Relaxed structures from a DFT study of these cases:
- an O vacancy with added 2 H near the interface of orthorhombic HfO2(100) on amorphous SiO2
- an O vacancy near the interface of orthorhombic HfO2(100) on amorphous SiO2

They can include metastable forms and reference structures, such as a clean host or a free molecule. Learned potentials proposed many of the starting structures, and made any amorphous part.

A periodic cell (H2Hf50O173Si37, charge +2), relaxed in r2SCAN:
262
Lattice="11.2608 0 0 0.0512 11.2991 0 0 0 25.829" pbc="T T T"
O 11.12 10.235 0.021
O 6.669 1.086 0.118
O 2.841 6.018 0.112
O 4.904 7.662 0.226
O 9.238 1.893 0.271
O 0.311 6.761 0.288
O 7.209 8.852 0.28
O 4.833 4.141 0.391
O 2.41 10.915 0.373
Hf 2.382 1.833 0.922
Hf 9.049 4.104 0.907
Hf 1.066 4.951 0.894
Hf 3.515 9.291 1.052
Hf 4.582 5.871 1.242
Hf 11.216 8.574 1.151
Hf 6.769 10.701 1.229
Hf 5.856 2.787 1.312
Hf 10.399 0.61 1.407
Hf 8.168 7.377 1.376
O 8.722 10.701 1.743
O 4.199 1.601 1.78
O 10.841 3.689 1.812
O 6.518 6.184 1.85
O 1.82 8.417 1.86
O 0.915 1.093 2.44
O 7.642 3.325 2.385
O 1.993 3.392 2.418
O 5.301 10.058 2.396
O 9.861 7.906 2.529
O 3.18 5.572 2.615
O 8.829 5.587 2.559
O 6.444 1.022 2.7
O 4.112 7.899 2.669
O 10.974 10.189 2.656
O 0.687 6.118 2.931
O 5.264 3.992 3.014
O 7.456 8.6 3.013
O 2.992 10.684 3.021
O 9.741 1.622 3.099
Hf 4.574 0.516 3.577
Hf 0.235 2.843 3.571
Hf 7.001 5.103 3.598
Hf 2.361 7.296 3.57
Hf 9.2 9.669 3.671
Hf 7.895 1.815 3.974
Hf 3.393 4.061 3.961
Hf 10.229 6.291 3.978
Hf 5.603 8.563 3.953
Hf 1.236 10.843 3.951
O 3.452 1.962 4.452
O 10.269 4.228 4.491
O 5.776 6.492 4.474
O 1.227 8.755 4.489
O 8.03 11.06 4.51
O 0.484 1.295 5.015
O 7.246 3.566 5.025
O 9.502 8.089 5.034
O 5.011 10.326 5.02
O 2.716 5.812 5.076
O 1.643 3.548 5.195
O 8.397 5.825 5.202
O 10.637 10.353 5.229
O 6.114 1.307 5.282
O 3.941 8.051 5.321
O 9.091 2.028 5.74
O 4.626 4.254 5.701
O 0.135 6.521 5.714
O 6.89 8.807 5.704
O 2.422 11.047 5.734
Hf 2.277 1.801 6.231
Hf 9.046 4.082 6.228
Hf 4.548 6.293 6.235
Hf 11.283 8.623 6.216
Hf 6.797 10.868 6.246
Hf 10.3 0.64 6.562
Hf 5.83 2.878 6.606
Hf 1.331 5.123 6.583
Hf 8.059 7.425 6.568
Hf 3.62 9.656 6.612
O 10.869 3.963 7.118
O 6.365 6.245 7.133
O 1.871 8.511 7.092
O 8.619 10.795 7.136
O 4.078 1.788 7.182
O 0.804 1.17 7.601
O 9.829 7.96 7.629
O 7.601 3.448 7.684
O 3.107 5.663 7.652
O 5.369 10.231 7.652
O 8.738 5.69 7.83
O 10.983 10.199 7.804
O 6.461 1.196 7.914
O 1.951 3.409 7.904
O 4.191 8.013 8.022
O 0.718 6.253 8.332
O 9.722 1.745 8.394
O 5.247 3.99 8.394
O 7.468 8.544 8.381
O 3.024 10.819 8.383
Hf 2.361 7.435 8.776
Hf 4.691 0.668 8.912
Hf 0.132 2.921 8.867
Hf 6.956 5.197 8.858
Hf 9.143 9.74 8.855
Hf 1.167 10.908 9.12
Hf 3.423 4.037 9.247
Hf 10.124 6.46 9.17
Hf 7.885 1.902 9.286
Hf 5.67 8.731 9.339
O 5.753 6.606 9.739
O 1.228 8.828 9.657
O 10.28 4.392 9.759
O 8.052 11.181 9.829
O 3.467 1.985 9.944
O 0.566 1.361 10.173
O 2.787 5.905 10.228
O 9.564 8.172 10.242
O 5.122 10.496 10.249
O 10.612 10.449 10.348
O 7.307 3.72 10.375
O 8.361 5.989 10.434
O 6.148 1.504 10.594
O 1.67 3.674 10.606
O 4.085 8.248 10.924
O 4.653 4.268 11.006
O 0.073 6.577 11.036
O 9.163 2.212 11.064
O 6.965 8.916 11.082
O 2.135 10.961 11.09
Hf 4.575 6.32 11.338
Hf 9.083 4.254 11.42
Hf 0.089 8.727 11.399
Hf 2.149 1.704 11.522
Hf 6.741 10.958 11.636
Hf 10.125 0.548 11.721
Hf 1.422 5.367 11.734
Hf 8.165 7.54 11.927
Hf 6.001 3.023 12.051
Hf 3.227 9.699 12.234
O 1.768 8.342 12.275
O 10.962 4.004 12.358
O 6.242 6.296 12.437
O 8.51 11.149 12.465
H 0.437 1.469 12.566
O 3.428 0.922 12.911
O 3.061 6.092 12.875
O 9.85 8.249 12.86
O 8.885 5.735 12.967
O 11.004 10.388 12.967
O 6.059 1.226 13.084
O 5.15 10.291 13.053
O 7.692 3.642 13.179
O 2.005 3.491 13.283
O 4.64 3.412 13.49
Si 4.768 0.458 13.75
Si 0.413 3.754 13.774
O 7.333 8.053 13.757
Si 6.279 6.901 13.994
Si 10.309 9.338 14.011
Si 8.13 4.906 14.168
O 0.698 5.332 14.186
O 2.742 9.792 14.199
Si 3.338 3.593 14.373
O 4.775 7.227 14.441
H 11.256 5.923 14.485
Si 3.344 6.452 14.486
O 11.078 2.612 14.657
O 6.845 5.634 14.84
O 0.288 8.693 14.802
O 9.155 9.643 15.092
O 3.349 4.996 15.164
Si 1.847 8.933 15.217
O 2.38 7.401 15.307
O 4.699 0.651 15.367
O 2.905 2.45 15.425
O 9.186 4.824 15.398
O 0.356 0.311 15.902
Si 11.07 1.811 16.077
Si 4.088 1.82 16.349
O 9.486 7.332 16.357
O 9.514 1.7 16.457
O 5.111 3.082 16.514
Si 9.148 8.929 16.57
Si 9.507 5.759 16.738
O 1.74 9.575 16.716
O 0.628 2.734 17.12
Si 0.49 10.518 17.133
O 10.934 5.167 17.217
O 7.715 9.097 17.338
O 7.523 3.048 17.358
O 10.365 9.673 17.355
O 3.6 1.412 17.841
Si 8.776 2.169 17.815
Si 6.046 3.51 17.769
O 8.553 5.494 17.975
Si 11.187 3.818 18.108
O 6.048 5.084 18.176
O 0.636 0.141 18.452
O 8.295 0.86 18.6
O 9.83 3.091 18.644
Si 7.046 8.862 18.83
O 5.565 2.628 19.03
Si 7.321 5.76 18.966
O 5.439 8.981 19.131
O 7.335 7.334 19.218
Si 4.203 1.807 19.326
O 0.852 4.198 19.347
O 1.325 6.826 19.628
O 0.722 9.356 19.834
O 7.759 9.907 19.828
Si 0.344 10.906 19.948
Si 8.476 0.014 19.961
O 4.584 0.455 20.091
O 10.058 11.04 20.287
O 3.304 2.661 20.387
O 7.52 5.048 20.396
Si 1.24 5.38 20.358
Si 1.573 8.181 20.488
O 3.125 8.627 20.459
Si 4.728 8.726 20.59
O 2.7 5.117 20.965
O 1.083 0.426 21.072
O 7.924 0.909 21.157
O 5.142 4.323 21.163
O 5.275 7.384 21.317
Si 3.628 3.898 21.423
O 0.201 5.479 21.604
Si 4.682 0.129 21.683
Si 6.634 4.605 21.677
O 5.14 9.876 21.664
O 0.944 7.958 21.974
O 7.28 3.256 22.256
O 3.286 0.332 22.416
Si 7.228 1.658 22.367
Si 1.721 0.633 22.527
O 5.719 1.095 22.459
Si 0.408 6.622 22.744
O 6.524 5.735 22.838
Si 5.494 6.988 22.873
O 3.449 3.661 23.024
O 1.452 2.125 23.102
O 4.093 6.688 23.614
O 10.316 6.737 23.617
O 1.186 10.883 23.629
O 8.058 1.345 23.733
O 6.187 8.192 23.738
O 1.593 6.264 23.771
Si 2.554 2.838 24.094
Si 2.805 6.965 24.592
O 3.335 1.732 24.959
O 2.638 8.489 25.116
Si 7.877 1.907 25.21
Si 10.114 6.424 25.207
Si 5.847 8.68 25.217
Si 1.109 11.068 25.211
O 1.872 3.568 25.444
O 10.612 4.771 25.464
O 7.393 3.412 25.567
O 5.173 10.107 25.595
O 0.563 1.241 25.739
O 8.572 5.88 25.782
O 9.612 7.971 25.804

A periodic cell (H2Hf50O173Si37, charge +2), relaxed in r2SCAN:
262
Lattice="11.2608 0 0 0.0512 11.2991 0 0 0 25.829" pbc="T T T"
O 11.122 10.237 0.015
O 6.673 1.087 0.115
O 2.839 6.018 0.1
O 4.9 7.669 0.22
O 9.242 1.893 0.265
O 0.313 6.761 0.276
O 7.209 8.854 0.274
O 4.836 4.142 0.384
O 2.414 10.919 0.366
Hf 2.386 1.836 0.915
Hf 9.052 4.103 0.904
Hf 1.068 4.954 0.894
Hf 11.219 8.573 1.14
Hf 3.515 9.295 1.05
Hf 4.583 5.874 1.23
Hf 6.774 10.703 1.227
Hf 5.86 2.789 1.308
Hf 10.404 0.612 1.403
Hf 8.171 7.378 1.369
O 8.727 10.704 1.738
O 4.204 1.602 1.771
O 10.844 3.691 1.811
O 6.519 6.188 1.843
O 1.821 8.417 1.854
O 0.921 1.096 2.433
O 7.647 3.326 2.381
O 1.998 3.394 2.413
O 5.305 10.06 2.392
O 9.866 7.908 2.519
O 3.183 5.574 2.603
O 8.831 5.59 2.557
O 10.98 10.191 2.65
O 6.448 1.025 2.698
O 4.114 7.904 2.668
O 0.69 6.12 2.922
O 5.27 3.995 3.008
O 7.461 8.605 3.006
O 2.997 10.685 3.01
O 9.747 1.624 3.095
Hf 4.577 0.518 3.571
Hf 0.242 2.846 3.568
Hf 7.006 5.106 3.593
Hf 2.364 7.297 3.565
Hf 9.207 9.672 3.664
Hf 5.609 8.568 3.949
Hf 1.243 10.847 3.946
Hf 7.902 1.819 3.971
Hf 3.401 4.064 3.953
Hf 10.233 6.295 3.975
O 3.462 1.967 4.444
O 10.279 4.233 4.49
O 5.786 6.497 4.469
O 1.235 8.761 4.483
O 8.04 11.064 4.506
O 0.493 1.298 5.007
O 7.257 3.572 5.021
O 9.51 8.094 5.028
O 5.021 10.332 5.014
O 2.727 5.814 5.063
O 1.65 3.551 5.188
O 8.406 5.831 5.204
O 10.646 10.358 5.225
O 6.128 1.312 5.282
O 3.953 8.055 5.322
O 9.1 2.035 5.739
O 4.639 4.258 5.693
O 0.147 6.53 5.702
O 6.902 8.813 5.699
O 2.436 11.053 5.724
Hf 2.288 1.806 6.226
Hf 9.056 4.089 6.23
Hf 4.561 6.296 6.228
Hf 11.29 8.629 6.211
Hf 6.811 10.873 6.243
Hf 10.308 0.646 6.56
Hf 5.847 2.885 6.602
Hf 1.34 5.128 6.575
Hf 8.067 7.433 6.569
Hf 3.633 9.664 6.609
O 10.875 3.978 7.125
O 6.374 6.257 7.136
O 1.877 8.527 7.087
O 8.628 10.803 7.137
O 4.093 1.802 7.178
O 0.812 1.176 7.588
O 3.117 5.669 7.633
O 9.837 7.969 7.624
O 5.383 10.241 7.648
O 7.613 3.463 7.685
O 8.747 5.699 7.84
O 10.989 10.206 7.803
O 6.481 1.209 7.916
O 1.965 3.413 7.888
O 4.194 8.029 8.027
O 0.725 6.261 8.318
O 9.733 1.762 8.396
O 5.266 4.002 8.388
O 7.475 8.553 8.383
O 3.039 10.834 8.373
Hf 2.365 7.442 8.764
Hf 4.709 0.675 8.905
Hf 0.15 2.928 8.867
Hf 6.964 5.214 8.867
Hf 9.154 9.75 8.86
Hf 1.182 10.906 9.112
Hf 3.448 4.036 9.226
Hf 10.137 6.476 9.172
Hf 7.901 1.923 9.29
Hf 5.677 8.738 9.346
O 5.734 6.61 9.743
O 1.245 8.832 9.659
O 10.331 4.415 9.806
O 8.089 11.209 9.841
O 3.495 1.994 9.942
O 0.59 1.352 10.145
O 2.798 5.895 10.191
O 9.572 8.185 10.239
O 5.139 10.509 10.246
O 7.333 3.738 10.38
O 8.382 6.001 10.442
O 10.628 10.454 10.351
O 6.171 1.517 10.59
O 1.658 3.642 10.56
O 4.65 4.282 11
O 0.101 6.615 11.016
O 4.09 8.266 10.95
O 9.212 2.256 11.087
O 6.982 8.934 11.071
O 2.152 10.963 11.083
Hf 4.553 6.34 11.349
Hf 0.107 8.743 11.408
Hf 2.164 1.691 11.51
Hf 9.101 4.286 11.454
Hf 6.75 10.97 11.64
Hf 10.127 0.556 11.719
Hf 1.399 5.316 11.655
Hf 8.18 7.558 11.928
Hf 6.006 3.039 12.036
O 1.775 8.403 12.308
Hf 3.241 9.731 12.274
O 6.262 6.306 12.384
H 0.445 1.507 12.497
O 11.001 4.179 12.484
O 8.511 11.174 12.476
O 2.935 6.066 12.846
O 3.429 0.886 12.914
O 9.855 8.283 12.858
O 8.848 5.764 12.995
O 11.002 10.425 12.985
O 6.062 1.245 13.076
O 5.179 10.301 13.075
O 7.671 3.663 13.179
O 2.001 3.478 13.264
O 4.631 3.4 13.464
O 7.303 8.086 13.734
Si 4.785 0.472 13.757
Si 0.426 3.714 13.876
Si 6.245 6.933 13.931
Si 10.311 9.361 14.023
Si 8.073 4.931 14.179
O 2.762 9.805 14.247
Si 3.333 3.608 14.346
O 4.704 7.267 14.25
Si 3.293 6.464 14.432
O 11.032 2.434 14.535
O 0.64 5.062 14.71
O 6.768 5.674 14.811
O 0.288 8.735 14.825
O 3.407 5.021 15.124
O 9.144 9.645 15.099
Si 1.845 8.941 15.241
O 2.368 7.398 15.31
O 4.71 0.687 15.37
O 2.907 2.484 15.423
O 9.054 4.79 15.456
H 0.493 5.162 15.674
O 0.325 0.252 15.909
Si 11.018 1.749 16.012
Si 4.089 1.853 16.347
O 9.47 1.66 16.425
O 9.418 7.323 16.363
O 5.108 3.115 16.525
Si 9.12 8.926 16.574
Si 9.453 5.756 16.736
O 1.735 9.553 16.757
O 0.576 2.738 17.011
O 10.918 5.158 17.164
Si 0.468 10.484 17.155
O 7.688 9.115 17.344
O 7.516 3.038 17.369
O 10.346 9.636 17.376
O 3.596 1.435 17.836
Si 8.76 2.136 17.793
Si 6.049 3.524 17.779
Si 11.169 3.787 18.059
O 8.606 5.482 18.052
O 6.079 5.097 18.186
O 0.592 0.143 18.455
O 8.296 0.832 18.591
O 9.832 3.053 18.61
Si 7.026 8.864 18.833
O 5.558 2.646 19.04
Si 7.341 5.764 19
O 5.417 8.954 19.122
O 7.35 7.342 19.224
Si 4.202 1.813 19.323
O 0.839 4.186 19.288
O 1.276 6.81 19.598
O 0.732 9.359 19.823
O 7.709 9.916 19.846
Si 8.459 0.005 19.965
Si 0.319 10.899 19.953
O 4.589 0.456 20.077
Si 1.214 5.36 20.323
O 10.032 10.991 20.3
O 3.297 2.656 20.387
O 7.516 5.057 20.433
O 3.11 8.565 20.443
Si 1.55 8.156 20.467
Si 4.708 8.697 20.58
O 2.681 5.111 20.921
O 1.049 0.433 21.073
O 7.93 0.939 21.144
O 5.125 4.339 21.163
O 5.283 7.371 21.314
Si 3.611 3.905 21.412
O 0.192 5.446 21.585
Si 4.668 0.118 21.667
Si 6.612 4.606 21.698
O 5.092 9.857 21.651
O 0.912 7.933 21.948
O 7.24 3.248 22.276
O 3.27 0.349 22.389
Si 7.218 1.649 22.368
Si 1.706 0.641 22.519
O 5.721 1.055 22.456
Si 0.395 6.595 22.726
O 6.505 5.729 22.865
Si 5.487 6.992 22.876
O 3.423 3.678 23.013
O 1.436 2.13 23.098
O 4.078 6.703 23.606
O 10.306 6.712 23.603
O 1.188 10.884 23.623
O 8.058 1.339 23.729
O 6.182 8.199 23.732
O 1.586 6.26 23.754
Si 2.541 2.844 24.087
Si 2.79 6.969 24.584
O 3.33 1.737 24.943
O 2.623 8.492 25.113
Si 7.881 1.906 25.206
Si 10.114 6.419 25.199
Si 5.845 8.686 25.213
Si 1.112 11.07 25.206
O 1.869 3.571 25.442
O 10.613 4.769 25.462
O 7.397 3.412 25.562
O 5.172 10.113 25.593
O 0.565 1.242 25.734
O 8.573 5.878 25.779
O 9.614 7.969 25.791

A periodic cell (H2Hf50O173Si37, charge +1, net moment 1 μB), relaxed in r2SCAN:
262
Lattice="11.2608 0 0 0.0512 11.2991 0 0 0 25.829" pbc="T T T"
O 9.641 7.987 0.005
O 11.16 10.241 0.034
O 6.713 1.079 0.117
O 2.868 6.026 0.168
O 4.929 7.654 0.214
O 9.274 1.896 0.277
O 0.33 6.765 0.333
O 7.232 8.849 0.272
O 4.863 4.145 0.42
O 2.449 10.927 0.395
Hf 2.416 1.848 0.94
Hf 9.076 4.111 0.931
Hf 1.086 4.954 0.932
Hf 3.544 9.297 1.077
Hf 11.252 8.587 1.178
Hf 6.808 10.7 1.242
Hf 5.889 2.788 1.335
Hf 4.619 5.882 1.273
Hf 10.429 0.619 1.428
Hf 8.199 7.386 1.399
O 8.76 10.702 1.749
O 4.234 1.595 1.786
O 10.867 3.683 1.834
O 6.555 6.187 1.87
O 1.85 8.423 1.894
O 7.68 3.321 2.404
O 2.026 3.401 2.427
O 5.33 10.06 2.4
O 0.953 1.096 2.462
O 8.864 5.587 2.569
O 4.156 7.889 2.643
O 9.9 7.904 2.551
O 6.48 1.018 2.709
O 3.24 5.573 2.666
O 11.004 10.195 2.673
O 5.304 3.971 3.039
O 0.732 6.1 2.954
O 7.489 8.616 3.007
O 3.024 10.673 3.039
O 9.773 1.617 3.119
Hf 4.607 0.515 3.593
Hf 0.273 2.842 3.599
Hf 7.035 5.095 3.624
Hf 2.419 7.299 3.599
Hf 9.244 9.662 3.699
Hf 7.928 1.808 4
Hf 3.428 4.056 4
Hf 10.271 6.279 4
Hf 5.636 8.561 3.951
Hf 1.265 10.841 3.975
O 3.476 1.952 4.465
O 10.297 4.213 4.515
O 5.802 6.492 4.476
O 1.249 8.747 4.503
O 8.064 11.05 4.525
O 0.506 1.294 5.045
O 7.278 3.554 5.045
O 9.534 8.077 5.046
O 5.043 10.317 5.019
O 2.739 5.806 5.114
O 1.669 3.541 5.202
O 8.432 5.807 5.199
O 3.928 8.051 5.243
O 6.146 1.293 5.287
O 10.67 10.343 5.252
O 4.656 4.244 5.721
O 0.158 6.502 5.735
O 6.916 8.787 5.694
O 2.436 11.038 5.741
O 9.118 2.009 5.767
Hf 4.561 6.323 6.248
Hf 0.077 8.6 6.245
Hf 2.295 1.798 6.259
Hf 9.077 4.07 6.263
Hf 6.826 10.85 6.254
Hf 10.327 0.626 6.603
Hf 5.847 2.865 6.624
Hf 1.36 5.113 6.632
Hf 8.093 7.399 6.57
Hf 3.629 9.634 6.598
O 6.4 6.209 7.109
O 1.914 8.482 7.121
O 4.118 1.725 7.173
O 10.898 3.942 7.165
O 8.644 10.771 7.165
O 0.837 1.134 7.649
O 9.868 7.933 7.635
O 5.39 10.193 7.638
O 7.619 3.425 7.7
O 3.155 5.629 7.678
O 8.761 5.662 7.82
O 11.02 10.169 7.809
O 6.509 1.135 7.922
O 1.995 3.366 7.875
O 4.264 7.935 7.851
O 7.503 8.512 8.347
O 9.738 1.72 8.432
O 5.264 3.933 8.403
O 0.77 6.226 8.357
O 3.051 10.757 8.382
Hf 9.206 9.688 8.846
Hf 4.728 0.618 8.902
Hf 0.183 2.859 8.911
Hf 6.933 5.205 8.878
Hf 2.496 7.404 8.852
Hf 10.17 6.397 9.166
Hf 1.205 10.822 9.172
Hf 7.88 1.933 9.302
Hf 3.438 4.043 9.256
Hf 5.68 8.65 9.271
O 5.656 6.552 9.688
O 1.231 8.745 9.659
O 10.291 4.331 9.817
O 3.516 1.947 9.922
O 8.25 11.214 9.962
O 2.718 5.801 10.223
O 9.575 8.128 10.23
O 5.117 10.412 10.229
O 0.563 1.243 10.252
O 10.662 10.33 10.332
O 7.253 3.717 10.383
O 8.382 5.957 10.386
O 1.611 3.529 10.487
O 6.133 1.448 10.564
O 3.864 8.149 10.555
O 4.597 4.27 11.031
O 11.286 6.528 11.043
O 6.947 8.891 10.962
O 9.046 2.203 11.099
O 2.275 10.838 11.119
Hf 4.45 6.357 11.426
Hf 0.137 8.651 11.408
Hf 2.259 1.587 11.462
Hf 9.004 4.259 11.467
Hf 9.803 0.392 11.609
Hf 6.658 10.915 11.62
Hf 1.238 5.133 11.703
Hf 8.211 7.548 11.839
Hf 5.904 3.048 12.073
O 6.376 6.3 12.147
O 1.795 8.271 12.342
Hf 3.345 9.486 12.28
O 10.859 3.892 12.419
O 8.387 10.91 12.556
O 2.862 5.827 12.771
O 3.499 1.006 12.935
O 9.896 8.238 12.876
O 10.98 10.442 12.914
O 8.827 5.788 12.979
O 6.097 1.257 13.077
H 10.278 1.62 13.125
O 1.93 3.264 13.086
O 5.178 10.338 13.064
Si 0.224 2.613 13.233
O 7.5 3.782 13.181
O 4.595 7.626 13.198
O 4.553 3.454 13.543
Si 6.099 7.144 13.576
O 7.281 8.2 13.553
Si 4.811 0.504 13.766
O 0.72 5.902 13.828
Si 10.327 9.386 13.984
Si 7.854 5.109 14.131
H 11.242 6.478 14.057
O 2.77 9.873 14.18
Si 3.133 3.473 14.281
Si 2.299 6.15 14.299
O 6.507 5.93 14.614
O 0.121 2.692 14.817
O 0.337 8.753 14.765
O 2.821 4.854 15.083
O 9.201 9.657 15.109
O 2.517 7.444 15.186
Si 1.905 8.962 15.17
O 4.798 0.697 15.384
O 2.872 2.333 15.398
O 8.762 4.953 15.454
O 0.4 0.296 15.972
Si 11.153 1.817 16.144
Si 4.108 1.86 16.328
O 9.559 1.743 16.432
O 9.525 7.35 16.35
O 5.037 3.196 16.504
Si 9.201 8.94 16.584
Si 9.423 5.771 16.706
O 1.81 9.521 16.699
O 10.833 5.04 17.035
O 7.489 3.104 17.244
Si 0.576 10.471 17.155
O 0.636 2.647 17.315
O 7.773 9.111 17.374
O 10.434 9.654 17.379
Si 8.723 2.212 17.734
Si 6.037 3.601 17.715
O 3.667 1.425 17.832
Si 11.103 3.821 18.098
O 6.099 5.172 18.137
O 8.631 5.602 18.08
O 0.834 0.012 18.5
O 8.154 0.926 18.515
O 9.731 3.117 18.636
Si 7.066 8.915 18.853
O 5.579 2.741 19.003
Si 7.34 5.824 18.995
O 5.449 9.045 19.131
Si 4.252 1.866 19.303
O 0.708 4.326 19.333
O 7.321 7.394 19.296
O 1.293 6.902 19.673
O 7.768 9.986 19.838
Si 8.433 0.129 19.891
Si 0.331 10.939 19.974
O 4.693 0.546 20.097
O 0.539 9.358 20.072
O 10.046 11.26 20.108
O 3.307 2.689 20.353
O 7.495 5.075 20.41
Si 1.183 5.441 20.365
O 3.081 8.753 20.389
Si 1.556 8.235 20.561
Si 4.691 8.792 20.566
O 2.648 5.121 20.935
O 1.026 0.472 21.119
O 7.919 1.015 21.118
O 5.105 4.378 21.16
O 5.178 7.435 21.311
Si 3.596 3.922 21.403
O 0.185 5.521 21.643
Si 4.703 0.188 21.681
Si 6.595 4.647 21.681
O 5.103 9.921 21.658
O 1.096 7.931 22.092
O 7.228 3.306 22.291
O 3.288 0.429 22.363
Si 7.239 1.705 22.375
Si 1.719 0.675 22.544
O 5.753 1.092 22.511
O 6.492 5.798 22.82
Si 0.454 6.616 22.811
Si 5.449 7.039 22.861
O 3.427 3.677 23.006
O 1.431 2.154 23.138
O 4.07 6.706 23.624
O 8.102 1.395 23.722
O 10.351 6.771 23.659
O 6.157 8.24 23.716
O 1.246 10.898 23.651
O 1.601 6.194 23.857
Si 2.557 2.861 24.108
Si 2.808 6.958 24.64
O 3.349 1.75 24.956
O 2.629 8.485 25.15
Si 7.913 1.915 25.218
Si 10.141 6.436 25.244
Si 5.862 8.689 25.22
Si 1.151 11.078 25.234
O 1.897 3.585 25.468
O 10.637 4.78 25.49
O 7.423 3.416 25.589
O 5.189 10.112 25.613
O 0.598 1.248 25.761
O 8.598 5.89 25.798
